Relaxed structures from a DFT study of Ni at the Σ9 (111)/(-1-15)[1-10] asymmetric tilt grain boundary in fcc Cu

They can include metastable forms and reference structures, such as a clean host or a free molecule. Learned potentials proposed many of the starting structures, and made any amorphous part.

A periodic cell (Cu215Ni), relaxed in r2SCAN with the first 36 atoms held:
216
Lattice="7.5851 0 0 0 13.1378 0 0 6.1468 25.0538" pbc="T T T"
Cu 1.896 10.55 0.314
Cu 4.425 10.55 0.314
Cu 6.953 10.55 0.314
Cu 0.632 3.901 0.611
Cu 3.16 3.901 0.611
Cu 5.689 3.901 0.611
Cu 0.632 8.397 0.719
Cu 3.16 8.397 0.719
Cu 5.689 8.397 0.719
Cu 0.632 12.744 0.746
Cu 3.16 12.744 0.746
Cu 5.689 12.744 0.746
Cu 1.896 1.789 0.836
Cu 4.425 1.789 0.836
Cu 6.953 1.789 0.836
Cu 1.896 6.117 0.781
Cu 4.425 6.117 0.781
Cu 6.953 6.117 0.781
Cu 0.632 15.671 23.063
Cu 3.16 15.671 23.063
Cu 5.689 15.671 23.063
Cu 1.896 9.427 23.231
Cu 4.425 9.427 23.231
Cu 6.953 9.427 23.231
Cu 0.632 18.055 23.549
Cu 3.16 18.055 23.549
Cu 5.689 18.055 23.549
Cu 0.632 11.553 23.761
Cu 3.16 11.553 23.761
Cu 5.689 11.553 23.761
Cu 0.632 7.413 23.896
Cu 3.16 7.413 23.896
Cu 5.689 7.413 23.896
Cu 1.896 13.727 23.872
Cu 4.425 13.727 23.872
Cu 6.953 13.727 23.872
Cu 0.636 9.894 2.628
Cu 3.164 9.894 2.628
Cu 5.692 9.895 2.626
Cu 1.899 12.025 2.746
Cu 4.428 12.025 2.746
Cu 6.956 12.025 2.746
Cu 0.635 1.075 2.84
Cu 3.164 1.075 2.839
Cu 5.692 1.075 2.84
Cu 1.902 3.287 2.793
Cu 4.43 3.287 2.793
Cu 6.958 3.287 2.793
Cu 0.636 5.437 2.807
Cu 3.164 5.438 2.807
Cu 5.693 5.437 2.807
Cu 1.9 7.661 2.763
Cu 4.429 7.661 2.763
Cu 6.957 7.661 2.763
Cu 0.641 6.929 4.82
Cu 3.169 6.93 4.82
Cu 5.698 6.929 4.82
Cu 1.905 9.142 4.751
Cu 4.434 9.142 4.75
Cu 6.96 9.142 4.751
Cu 0.64 11.308 4.791
Cu 3.168 11.308 4.791
Cu 5.696 11.308 4.791
Cu 0.641 2.552 4.873
Cu 3.17 2.552 4.873
Cu 5.698 2.551 4.872
Cu 1.905 4.73 4.885
Cu 4.433 4.729 4.884
Cu 6.962 4.729 4.884
Cu 1.904 13.494 4.854
Cu 4.433 13.493 4.855
Cu 6.961 13.493 4.855
Cu 0.641 8.404 6.835
Cu 3.17 8.404 6.835
Cu 5.698 8.403 6.835
Cu 1.907 1.822 6.937
Cu 4.435 1.821 6.937
Cu 6.963 1.821 6.937
Cu 1.905 6.207 6.9
Cu 4.433 6.203 6.896
Cu 6.962 6.203 6.896
Cu 1.905 10.578 6.856
Cu 4.432 10.578 6.856
Cu 6.963 10.577 6.856
Cu 0.643 12.772 6.879
Cu 3.17 12.772 6.879
Cu 5.699 12.771 6.88
Cu 0.641 3.991 6.969
Cu 3.17 3.99 6.969
Cu 5.698 3.99 6.967
Cu 1.911 7.703 8.918
Cu 4.439 7.693 8.908
Cu 6.967 7.693 8.908
Cu 0.65 9.84 8.941
Cu 3.17 9.841 8.941
Cu 5.702 9.842 8.931
Cu 1.912 12.051 8.897
Cu 4.438 12.05 8.896
Cu 6.971 12.05 8.896
Cu 0.646 5.474 8.953
Cu 3.173 5.474 8.953
Cu 5.702 5.471 8.951
Cu 0.647 14.242 8.983
Cu 3.176 14.242 8.983
Cu 5.704 14.241 8.982
Cu 1.911 3.237 9.089
Cu 4.439 3.236 9.09
Cu 6.967 3.236 9.09
Cu 0.655 7.023 10.933
Cu 3.174 7.023 10.933
Cu 5.707 7.015 10.931
Cu 0.657 11.324 10.904
Cu 3.176 11.325 10.905
Cu 5.709 11.334 10.898
Cu 1.912 4.734 10.991
Cu 4.439 4.736 10.991
Cu 6.97 4.736 10.991
Cu 1.913 13.518 10.981
Cu 4.441 13.519 10.98
Cu 6.972 13.519 10.98
Ni 1.919 9.227 11.098
Cu 4.438 9.225 11.102
Cu 6.985 9.224 11.102
Cu 0.649 15.72 11.407
Cu 3.177 15.719 11.407
Cu 5.706 15.72 11.405
Cu 0.642 5.548 12.89
Cu 3.17 5.548 12.89
Cu 5.698 5.545 12.891
Cu 1.913 11.869 12.892
Cu 4.442 11.87 12.891
Cu 6.971 11.87 12.89
Cu 1.905 7.723 12.992
Cu 4.436 7.718 13.002
Cu 6.96 7.718 13.002
Cu 1.918 14.367 13.228
Cu 4.446 14.367 13.226
Cu 6.976 14.367 13.227
Cu 0.65 9.838 13.489
Cu 3.173 9.838 13.49
Cu 5.704 9.848 13.53
Cu 1.907 3.612 13.718
Cu 4.435 3.611 13.719
Cu 6.964 3.611 13.719
Cu 0.65 12.763 14.736
Cu 3.178 12.763 14.735
Cu 5.707 12.759 14.735
Cu 1.902 6.115 14.863
Cu 4.431 6.111 14.866
Cu 6.959 6.111 14.866
Cu 1.914 8.517 15.298
Cu 4.441 8.514 15.305
Cu 6.973 8.514 15.304
Cu 0.647 15.147 15.275
Cu 3.176 15.147 15.275
Cu 5.704 15.144 15.274
Cu 1.909 10.901 15.741
Cu 4.435 10.898 15.739
Cu 6.968 10.899 15.739
Cu 0.638 4.34 15.947
Cu 3.165 4.34 15.947
Cu 5.694 4.337 15.946
Cu 1.91 13.446 16.725
Cu 4.439 13.444 16.724
Cu 6.966 13.445 16.724
Cu 0.642 6.891 16.821
Cu 3.169 6.891 16.821
Cu 5.698 6.89 16.822
Cu 0.645 9.287 17.338
Cu 3.171 9.287 17.338
Cu 5.701 9.287 17.341
Cu 1.905 15.84 17.366
Cu 4.433 15.839 17.366
Cu 6.961 15.839 17.366
Cu 0.64 11.658 17.888
Cu 3.168 11.658 17.888
Cu 5.697 11.657 17.886
Cu 1.901 5.126 18.01
Cu 4.429 5.125 18.009
Cu 6.958 5.125 18.009
Cu 0.641 14.167 18.768
Cu 3.171 14.167 18.768
Cu 5.699 14.167 18.769
Cu 1.905 7.626 18.869
Cu 4.432 7.626 18.868
Cu 6.962 7.626 18.869
Cu 1.902 9.997 19.413
Cu 4.43 9.997 19.413
Cu 6.96 9.997 19.413
Cu 0.637 16.591 19.414
Cu 3.166 16.591 19.414
Cu 5.694 16.592 19.414
Cu 1.901 12.393 19.937
Cu 4.43 12.393 19.936
Cu 6.958 12.393 19.936
Cu 0.635 5.848 20.055
Cu 3.163 5.849 20.055
Cu 5.691 5.849 20.054
Cu 1.903 14.951 20.833
Cu 4.431 14.952 20.833
Cu 6.96 14.952 20.833
Cu 0.637 8.383 21.01
Cu 3.165 8.383 21.01
Cu 5.694 8.382 21.008
Cu 0.632 10.769 21.451
Cu 3.16 10.769 21.451
Cu 5.688 10.768 21.45
Cu 1.897 17.283 21.505
Cu 4.426 17.283 21.505
Cu 6.954 17.283 21.505
Cu 0.637 13.168 21.895
Cu 3.166 13.168 21.895
Cu 5.694 13.168 21.895
Cu 1.897 6.534 22.046
Cu 4.425 6.534 22.045
Cu 6.953 6.534 22.045

A periodic cell (Cu215Ni), relaxed in r2SCAN with the first 36 atoms held:
216
Lattice="7.5851 0 0 0 13.1378 0 0 6.1468 25.0538" pbc="T T T"
Cu 1.896 10.55 0.314
Cu 4.425 10.55 0.314
Cu 6.953 10.55 0.314
Cu 0.632 3.901 0.611
Cu 3.16 3.901 0.611
Cu 5.689 3.901 0.611
Cu 0.632 8.397 0.719
Cu 3.16 8.397 0.719
Cu 5.689 8.397 0.719
Cu 0.632 12.744 0.746
Cu 3.16 12.744 0.746
Cu 5.689 12.744 0.746
Cu 1.896 1.789 0.836
Cu 4.425 1.789 0.836
Cu 6.953 1.789 0.836
Cu 1.896 6.117 0.781
Cu 4.425 6.117 0.781
Cu 6.953 6.117 0.781
Cu 0.632 15.671 23.063
Cu 3.16 15.671 23.063
Cu 5.689 15.671 23.063
Cu 1.896 9.427 23.231
Cu 4.425 9.427 23.231
Cu 6.953 9.427 23.231
Cu 0.632 18.055 23.549
Cu 3.16 18.055 23.549
Cu 5.689 18.055 23.549
Cu 0.632 11.553 23.761
Cu 3.16 11.553 23.761
Cu 5.689 11.553 23.761
Cu 0.632 7.413 23.896
Cu 3.16 7.413 23.896
Cu 5.689 7.413 23.896
Cu 1.896 13.727 23.872
Cu 4.425 13.727 23.872
Cu 6.953 13.727 23.872
Cu 0.636 9.896 2.626
Cu 3.164 9.896 2.626
Cu 5.693 9.896 2.627
Cu 1.899 12.028 2.744
Cu 4.428 12.028 2.744
Cu 6.956 12.028 2.744
Cu 0.636 1.079 2.837
Cu 3.164 1.079 2.837
Cu 5.692 1.079 2.838
Cu 1.901 3.291 2.793
Cu 4.43 3.291 2.792
Cu 6.958 3.291 2.792
Cu 0.636 5.441 2.809
Cu 3.164 5.441 2.809
Cu 5.693 5.441 2.809
Cu 1.9 7.662 2.764
Cu 4.428 7.662 2.763
Cu 6.957 7.662 2.763
Cu 0.64 6.933 4.823
Cu 3.169 6.933 4.822
Cu 5.697 6.934 4.822
Cu 1.905 9.145 4.751
Cu 4.433 9.145 4.75
Cu 6.962 9.145 4.75
Cu 0.639 11.312 4.787
Cu 3.168 11.312 4.787
Cu 5.697 11.312 4.787
Cu 1.904 13.5 4.849
Cu 4.433 13.5 4.849
Cu 6.961 13.5 4.849
Cu 0.641 2.558 4.872
Cu 3.17 2.558 4.872
Cu 5.698 2.558 4.872
Cu 1.905 4.734 4.887
Cu 4.433 4.734 4.887
Cu 6.961 4.734 4.887
Cu 0.641 8.408 6.837
Cu 3.17 8.408 6.837
Cu 5.698 8.409 6.838
Cu 4.434 10.584 6.849
Cu 6.961 10.584 6.85
Cu 1.906 1.83 6.933
Cu 4.435 1.829 6.934
Cu 6.963 1.829 6.934
Cu 1.905 6.21 6.901
Cu 4.433 6.209 6.901
Cu 6.961 6.21 6.901
Cu 1.905 10.584 6.851
Cu 0.642 12.781 6.87
Cu 3.171 12.781 6.87
Cu 5.699 12.78 6.869
Cu 0.641 3.996 6.973
Cu 3.17 3.996 6.973
Cu 5.698 3.996 6.974
Cu 1.91 7.704 8.916
Cu 4.439 7.702 8.915
Cu 6.967 7.702 8.915
Cu 0.645 9.852 8.933
Cu 3.175 9.851 8.932
Cu 5.703 9.851 8.933
Cu 1.912 12.064 8.88
Cu 4.44 12.063 8.881
Cu 6.969 12.063 8.881
Cu 0.645 5.481 8.959
Cu 3.174 5.481 8.959
Cu 5.702 5.481 8.96
Cu 0.649 14.252 8.977
Cu 3.174 14.252 8.977
Cu 5.704 14.25 8.975
Cu 1.911 3.245 9.096
Cu 4.439 3.244 9.098
Cu 6.967 3.244 9.098
Cu 0.65 7.03 10.942
Cu 3.178 7.029 10.943
Cu 5.707 7.031 10.943
Cu 0.658 11.359 10.884
Cu 3.175 11.359 10.885
Cu 5.709 11.359 10.88
Cu 1.912 4.744 10.999
Cu 4.44 4.745 11
Cu 6.969 4.745 11
Cu 1.916 13.529 10.98
Cu 4.444 13.539 10.972
Cu 6.972 13.539 10.973
Cu 4.446 9.249 11.118
Cu 6.976 9.249 11.117
Cu 1.919 9.251 11.125
Cu 0.65 15.729 11.415
Cu 3.176 15.729 11.416
Cu 5.706 15.731 11.416
Cu 0.642 5.558 12.901
Cu 3.169 5.558 12.901
Cu 5.698 5.559 12.901
Ni 1.912 11.871 12.868
Cu 4.432 11.869 12.867
Cu 6.979 11.868 12.867
Cu 1.905 7.737 13.018
Cu 4.431 7.739 13.017
Cu 6.963 7.739 13.017
Cu 1.916 14.347 13.225
Cu 4.444 14.361 13.225
Cu 6.974 14.361 13.226
Cu 0.656 9.876 13.554
Cu 3.166 9.877 13.552
Cu 5.704 9.866 13.56
Cu 1.906 3.603 13.705
Cu 4.434 3.61 13.711
Cu 6.963 3.611 13.711
Cu 0.653 12.739 14.715
Cu 3.17 12.739 14.715
Cu 5.704 12.744 14.717
Cu 1.903 6.114 14.877
Cu 4.431 6.115 14.876
Cu 6.959 6.115 14.876
Cu 1.915 8.513 15.323
Cu 4.442 8.514 15.323
Cu 6.973 8.514 15.323
Cu 0.647 15.134 15.265
Cu 3.175 15.134 15.265
Cu 5.703 15.137 15.267
Cu 1.908 10.899 15.757
Cu 4.436 10.901 15.764
Cu 6.964 10.901 15.763
Cu 0.638 4.33 15.938
Cu 3.166 4.33 15.938
Cu 5.695 4.332 15.94
Cu 1.909 13.433 16.71
Cu 4.436 13.434 16.709
Cu 6.966 13.434 16.709
Cu 0.642 6.888 16.833
Cu 3.17 6.888 16.833
Cu 5.699 6.888 16.833
Cu 0.644 9.285 17.355
Cu 3.172 9.285 17.356
Cu 5.7 9.286 17.354
Cu 1.905 15.83 17.357
Cu 4.433 15.83 17.357
Cu 6.962 15.831 17.357
Cu 0.639 11.658 17.898
Cu 3.167 11.658 17.898
Cu 5.696 11.66 17.897
Cu 1.901 5.116 18.006
Cu 4.429 5.116 18.006
Cu 6.958 5.116 18.006
Cu 0.641 14.16 18.758
Cu 3.169 14.16 18.758
Cu 5.698 14.161 18.759
Cu 1.905 7.622 18.88
Cu 4.433 7.623 18.879
Cu 6.961 7.623 18.879
Cu 1.901 9.996 19.423
Cu 4.43 9.996 19.423
Cu 6.958 9.996 19.423
Cu 0.637 16.583 19.408
Cu 3.166 16.583 19.408
Cu 5.694 16.584 19.408
Cu 1.901 12.394 19.942
Cu 4.429 12.395 19.942
Cu 6.957 12.395 19.942
Cu 0.635 5.84 20.053
Cu 3.163 5.84 20.053
Cu 5.692 5.84 20.053
Cu 1.903 14.947 20.827
Cu 4.431 14.948 20.827
Cu 6.96 14.948 20.827
Cu 0.636 8.382 21.017
Cu 3.165 8.382 21.017
Cu 5.693 8.382 21.018
Cu 0.631 10.77 21.454
Cu 3.159 10.77 21.454
Cu 5.688 10.77 21.455
Cu 1.897 17.278 21.503
Cu 4.426 17.278 21.503
Cu 6.954 17.277 21.503
Cu 0.637 13.169 21.898
Cu 3.166 13.169 21.898
Cu 5.694 13.169 21.898
Cu 1.897 6.53 22.044
Cu 4.425 6.529 22.044
Cu 6.954 6.529 22.044

A periodic cell (Cu215Ni), relaxed in r2SCAN with the first 36 atoms held:
216
Lattice="7.5851 0 0 0 13.1378 0 0 6.1468 25.0538" pbc="T T T"
Cu 1.896 10.55 0.314
Cu 4.425 10.55 0.314
Cu 6.953 10.55 0.314
Cu 0.632 3.901 0.611
Cu 3.16 3.901 0.611
Cu 5.689 3.901 0.611
Cu 0.632 8.397 0.719
Cu 3.16 8.397 0.719
Cu 5.689 8.397 0.719
Cu 0.632 12.744 0.746
Cu 3.16 12.744 0.746
Cu 5.689 12.744 0.746
Cu 1.896 1.789 0.836
Cu 4.425 1.789 0.836
Cu 6.953 1.789 0.836
Cu 1.896 6.117 0.781
Cu 4.425 6.117 0.781
Cu 6.953 6.117 0.781
Cu 0.632 15.671 23.063
Cu 3.16 15.671 23.063
Cu 5.689 15.671 23.063
Cu 1.896 9.427 23.231
Cu 4.425 9.427 23.231
Cu 6.953 9.427 23.231
Cu 0.632 18.055 23.549
Cu 3.16 18.055 23.549
Cu 5.689 18.055 23.549
Cu 0.632 11.553 23.761
Cu 3.16 11.553 23.761
Cu 5.689 11.553 23.761
Cu 0.632 7.413 23.896
Cu 3.16 7.413 23.896
Cu 5.689 7.413 23.896
Cu 1.896 13.727 23.872
Cu 4.425 13.727 23.872
Cu 6.953 13.727 23.872
Cu 0.636 9.897 2.625
Cu 3.164 9.897 2.625
Cu 5.692 9.897 2.625
Cu 1.899 12.028 2.744
Cu 4.428 12.028 2.744
Cu 6.956 12.028 2.744
Cu 0.636 1.079 2.838
Cu 3.164 1.079 2.838
Cu 5.692 1.079 2.837
Cu 1.901 3.291 2.793
Cu 4.43 3.291 2.793
Cu 6.957 3.291 2.793
Cu 0.636 5.44 2.809
Cu 3.164 5.44 2.809
Cu 5.692 5.44 2.81
Cu 1.9 7.662 2.763
Cu 4.428 7.662 2.763
Cu 6.957 7.662 2.763
Cu 1.905 9.146 4.748
Cu 4.433 9.146 4.748
Cu 6.962 9.146 4.748
Cu 0.641 6.933 4.822
Cu 3.169 6.932 4.822
Cu 5.697 6.932 4.822
Cu 0.64 11.314 4.786
Cu 3.168 11.314 4.786
Cu 5.697 11.313 4.786
Cu 4.433 13.5 4.849
Cu 6.961 13.5 4.849
Cu 0.641 2.558 4.873
Cu 3.17 2.558 4.873
Cu 5.697 2.557 4.872
Cu 1.905 4.733 4.888
Cu 4.431 4.732 4.89
Cu 6.963 4.732 4.89
Cu 1.904 13.501 4.851
Cu 0.641 8.409 6.834
Cu 3.17 8.408 6.834
Cu 5.698 8.407 6.834
Cu 1.905 10.586 6.848
Cu 4.434 10.586 6.848
Cu 6.962 10.586 6.848
Cu 1.905 1.834 6.939
Cu 4.434 1.829 6.933
Cu 6.962 1.829 6.933
Cu 1.904 6.209 6.9
Cu 4.431 6.206 6.9
Cu 6.963 6.207 6.9
Cu 0.642 12.784 6.869
Cu 3.171 12.785 6.87
Cu 5.699 12.782 6.869
Cu 0.646 3.991 6.982
Cu 3.162 3.992 6.982
Cu 5.696 3.994 6.971
Cu 1.91 7.699 8.911
Cu 4.437 7.698 8.911
Cu 6.968 7.698 8.911
Cu 0.645 9.851 8.925
Cu 3.173 9.85 8.925
Cu 5.702 9.851 8.925
Cu 1.911 12.068 8.879
Cu 4.438 12.069 8.878
Cu 6.97 12.069 8.878
Cu 0.65 5.469 8.958
Cu 3.167 5.47 8.958
Cu 5.701 5.477 8.957
Cu 0.652 14.267 8.978
Cu 3.167 14.268 8.979
Cu 5.702 14.259 8.974
Cu 4.428 3.248 9.09
Cu 6.974 3.247 9.09
Ni 1.909 3.251 9.084
Cu 0.65 7.021 10.936
Cu 3.177 7.021 10.937
Cu 5.706 7.023 10.937
Cu 0.65 11.349 10.876
Cu 3.18 11.349 10.876
Cu 5.708 11.351 10.876
Cu 1.911 4.729 10.99
Cu 4.44 4.74 10.997
Cu 6.968 4.741 10.996
Cu 1.912 13.528 10.969
Cu 4.441 13.533 10.968
Cu 6.969 13.533 10.968
Cu 1.917 9.239 11.109
Cu 4.446 9.24 11.11
Cu 6.974 9.239 11.11
Cu 0.653 15.721 11.367
Cu 3.172 15.722 11.368
Cu 5.705 15.73 11.408
Cu 0.643 5.557 12.894
Cu 3.167 5.557 12.894
Cu 5.698 5.555 12.895
Cu 1.913 11.87 12.868
Cu 4.441 11.869 12.868
Cu 6.97 11.87 12.868
Cu 1.905 7.733 13.011
Cu 4.433 7.733 13.011
Cu 6.961 7.733 13.011
Cu 1.917 14.372 13.215
Cu 4.442 14.37 13.217
Cu 6.976 14.37 13.216
Cu 0.647 9.86 13.553
Cu 3.175 9.86 13.552
Cu 5.704 9.861 13.552
Cu 1.905 3.615 13.714
Cu 4.433 3.613 13.712
Cu 6.963 3.614 13.712
Cu 0.649 12.751 14.72
Cu 3.176 12.751 14.72
Cu 5.705 12.752 14.72
Cu 1.902 6.112 14.872
Cu 4.43 6.112 14.871
Cu 6.959 6.112 14.871
Cu 1.914 8.511 15.32
Cu 4.443 8.511 15.32
Cu 6.971 8.511 15.32
Cu 0.646 15.14 15.265
Cu 3.174 15.14 15.265
Cu 5.703 15.139 15.266
Cu 1.908 10.901 15.757
Cu 4.436 10.901 15.757
Cu 6.965 10.901 15.758
Cu 0.637 4.333 15.943
Cu 3.166 4.333 15.943
Cu 5.694 4.332 15.942
Cu 1.909 13.437 16.714
Cu 4.437 13.437 16.713
Cu 6.966 13.437 16.714
Cu 0.641 6.886 16.83
Cu 3.17 6.886 16.83
Cu 5.698 6.886 16.83
Cu 0.644 9.285 17.352
Cu 3.172 9.285 17.352
Cu 5.7 9.285 17.352
Cu 1.904 15.832 17.359
Cu 4.432 15.832 17.359
Cu 6.961 15.832 17.359
Cu 0.639 11.658 17.895
Cu 3.167 11.658 17.895
Cu 5.696 11.659 17.894
Cu 1.901 5.118 18.009
Cu 4.429 5.117 18.008
Cu 6.957 5.117 18.009
Cu 0.641 14.162 18.762
Cu 3.169 14.162 18.762
Cu 5.698 14.162 18.761
Cu 1.905 7.622 18.876
Cu 4.433 7.623 18.877
Cu 6.961 7.623 18.877
Cu 1.901 9.996 19.421
Cu 4.43 9.996 19.42
Cu 6.958 9.996 19.42
Cu 0.637 16.585 19.411
Cu 3.165 16.585 19.411
Cu 5.694 16.585 19.41
Cu 1.901 12.393 19.941
Cu 4.429 12.394 19.941
Cu 6.957 12.394 19.941
Cu 0.634 5.843 20.054
Cu 3.163 5.842 20.054
Cu 5.691 5.843 20.054
Cu 1.903 14.948 20.829
Cu 4.431 14.948 20.829
Cu 6.959 14.948 20.829
Cu 0.637 8.382 21.015
Cu 3.165 8.382 21.015
Cu 5.693 8.382 21.016
Cu 0.631 10.769 21.454
Cu 3.159 10.769 21.454
Cu 5.688 10.769 21.453
Cu 1.897 17.279 21.503
Cu 4.425 17.279 21.503
Cu 6.954 17.279 21.503
Cu 0.637 13.168 21.897
Cu 3.166 13.168 21.897
Cu 5.694 13.168 21.897
Cu 1.897 6.531 22.044
Cu 4.425 6.53 22.045
Cu 6.953 6.53 22.045

A periodic cell (Cu215Ni), relaxed in r2SCAN with the first 36 atoms held:
216
Lattice="7.5851 0 0 0 13.1378 0 0 6.1468 25.0538" pbc="T T T"
Cu 1.896 10.55 0.314
Cu 4.425 10.55 0.314
Cu 6.953 10.55 0.314
Cu 0.632 3.901 0.611
Cu 3.16 3.901 0.611
Cu 5.689 3.901 0.611
Cu 0.632 8.397 0.719
Cu 3.16 8.397 0.719
Cu 5.689 8.397 0.719
Cu 0.632 12.744 0.746
Cu 3.16 12.744 0.746
Cu 5.689 12.744 0.746
Cu 1.896 1.789 0.836
Cu 4.425 1.789 0.836
Cu 6.953 1.789 0.836
Cu 1.896 6.117 0.781
Cu 4.425 6.117 0.781
Cu 6.953 6.117 0.781
Cu 0.632 15.671 23.063
Cu 3.16 15.671 23.063
Cu 5.689 15.671 23.063
Cu 1.896 9.427 23.231
Cu 4.425 9.427 23.231
Cu 6.953 9.427 23.231
Cu 0.632 18.055 23.549
Cu 3.16 18.055 23.549
Cu 5.689 18.055 23.549
Cu 0.632 11.553 23.761
Cu 3.16 11.553 23.761
Cu 5.689 11.553 23.761
Cu 0.632 7.413 23.896
Cu 3.16 7.413 23.896
Cu 5.689 7.413 23.896
Cu 1.896 13.727 23.872
Cu 4.425 13.727 23.872
Cu 6.953 13.727 23.872
Cu 0.636 9.897 2.626
Cu 3.164 9.897 2.626
Cu 5.692 9.897 2.626
Cu 1.899 12.028 2.745
Cu 4.428 12.029 2.745
Cu 6.956 12.028 2.745
Cu 0.636 1.079 2.838
Cu 3.164 1.079 2.837
Cu 5.692 1.079 2.837
Cu 1.901 3.291 2.792
Cu 4.43 3.291 2.792
Cu 6.959 3.291 2.792
Cu 0.636 5.441 2.808
Cu 3.164 5.441 2.808
Cu 5.693 5.441 2.808
Cu 1.9 7.664 2.763
Cu 4.428 7.664 2.763
Cu 6.957 7.664 2.763
Cu 0.641 6.935 4.821
Cu 3.169 6.936 4.821
Cu 5.697 6.935 4.821
Cu 1.905 9.148 4.75
Cu 4.433 9.147 4.75
Cu 6.961 9.148 4.75
Cu 0.64 11.313 4.788
Cu 3.168 11.314 4.788
Cu 5.697 11.314 4.788
Cu 0.641 2.558 4.872
Cu 3.17 2.558 4.872
Cu 5.698 2.558 4.871
Cu 1.905 4.735 4.885
Cu 4.433 4.735 4.885
Cu 6.961 4.735 4.885
Cu 1.905 13.501 4.85
Cu 4.433 13.501 4.85
Cu 6.961 13.501 4.85
Cu 0.642 8.411 6.836
Cu 3.17 8.411 6.837
Cu 5.698 8.411 6.837
Cu 1.906 1.831 6.935
Cu 4.435 1.831 6.935
Cu 6.963 1.831 6.935
Cu 1.905 6.212 6.897
Cu 4.433 6.212 6.897
Cu 6.961 6.212 6.897
Cu 1.905 10.586 6.853
Cu 4.434 10.586 6.851
Cu 6.962 10.587 6.853
Cu 0.642 12.782 6.87
Cu 3.171 12.782 6.871
Cu 5.699 12.782 6.871
Cu 0.641 3.998 6.97
Cu 3.17 3.998 6.971
Cu 5.697 3.998 6.971
Cu 1.91 7.706 8.914
Cu 4.439 7.705 8.914
Cu 6.967 7.706 8.913
Cu 0.646 9.854 8.934
Cu 3.174 9.854 8.934
Cu 5.702 9.854 8.934
Cu 1.912 12.069 8.883
Cu 4.44 12.067 8.883
Cu 6.969 12.069 8.884
Cu 0.645 5.484 8.952
Cu 3.174 5.484 8.953
Cu 5.701 5.484 8.953
Cu 0.647 14.254 8.978
Cu 3.175 14.254 8.978
Cu 5.704 14.254 8.978
Cu 1.91 3.245 9.095
Cu 4.438 3.245 9.098
Cu 6.967 3.246 9.095
Cu 0.651 7.03 10.941
Cu 3.179 7.03 10.941
Cu 5.708 7.03 10.941
Cu 0.652 11.363 10.883
Cu 3.18 11.362 10.882
Cu 5.71 11.362 10.882
Cu 1.912 4.752 10.988
Cu 4.44 4.751 10.992
Cu 6.968 4.752 10.988
Cu 1.913 13.549 10.981
Cu 4.442 13.546 10.978
Cu 6.971 13.549 10.981
Cu 1.918 9.249 11.122
Cu 4.447 9.249 11.125
Cu 6.976 9.249 11.122
Cu 0.648 15.744 11.424
Cu 3.176 15.743 11.431
Cu 5.706 15.744 11.432
Cu 0.641 5.546 12.892
Cu 3.168 5.546 12.896
Cu 5.699 5.546 12.896
Cu 1.913 11.87 12.878
Cu 4.442 11.866 12.876
Cu 6.97 11.87 12.878
Cu 1.907 7.725 13.016
Cu 4.434 7.724 13.017
Cu 6.962 7.725 13.017
Cu 1.917 14.375 13.236
Cu 4.446 14.363 13.234
Cu 6.975 14.375 13.236
Cu 0.647 9.856 13.555
Cu 3.175 9.855 13.557
Cu 5.704 9.855 13.556
Cu 4.435 3.61 13.731
Cu 1.9 3.623 13.763
Cu 6.97 3.623 13.763
Cu 3.177 12.747 14.731
Cu 5.706 12.747 14.731
Cu 0.649 12.754 14.731
Cu 1.895 6.092 14.874
Cu 4.43 6.1 14.874
Cu 6.964 6.092 14.876
Cu 1.913 8.499 15.322
Cu 4.442 8.501 15.323
Cu 6.97 8.499 15.322
Cu 0.647 15.15 15.286
Cu 3.177 15.135 15.281
Cu 5.702 15.135 15.281
Cu 1.908 10.893 15.757
Cu 4.438 10.893 15.757
Cu 6.967 10.892 15.756
Ni 0.637 4.334 15.967
Cu 3.159 4.331 15.957
Cu 5.701 4.33 15.958
Cu 1.909 13.436 16.723
Cu 4.438 13.434 16.723
Cu 6.966 13.436 16.723
Cu 0.64 6.87 16.828
Cu 3.168 6.879 16.829
Cu 5.698 6.88 16.83
Cu 0.643 9.275 17.352
Cu 3.171 9.279 17.352
Cu 5.701 9.279 17.352
Cu 1.901 15.836 17.362
Cu 4.433 15.831 17.367
Cu 6.967 15.836 17.362
Cu 0.64 11.652 17.895
Cu 3.168 11.653 17.895
Cu 5.697 11.653 17.894
Cu 1.894 5.112 18.008
Cu 4.428 5.118 18.015
Cu 6.961 5.112 18.008
Cu 0.642 14.162 18.767
Cu 3.169 14.162 18.765
Cu 5.7 14.162 18.765
Cu 1.903 7.619 18.875
Cu 4.432 7.619 18.875
Cu 6.96 7.619 18.875
Cu 1.902 9.992 19.42
Cu 4.43 9.993 19.42
Cu 6.958 9.993 19.42
Cu 0.637 16.583 19.415
Cu 3.164 16.584 19.413
Cu 5.694 16.584 19.413
Cu 1.902 12.391 19.94
Cu 4.43 12.391 19.94
Cu 6.958 12.391 19.94
Cu 0.634 5.841 20.055
Cu 3.161 5.841 20.055
Cu 5.692 5.841 20.055
Cu 1.903 14.948 20.833
Cu 4.431 14.948 20.832
Cu 6.96 14.947 20.832
Cu 0.636 8.381 21.014
Cu 3.165 8.38 21.014
Cu 5.692 8.38 21.014
Cu 0.631 10.767 21.453
Cu 3.159 10.767 21.454
Cu 5.688 10.767 21.453
Cu 1.897 17.279 21.504
Cu 4.425 17.279 21.505
Cu 6.954 17.279 21.504
Cu 0.638 13.166 21.897
Cu 3.166 13.166 21.897
Cu 5.695 13.166 21.897
Cu 1.896 6.531 22.045
Cu 4.425 6.531 22.046
Cu 6.954 6.531 22.045
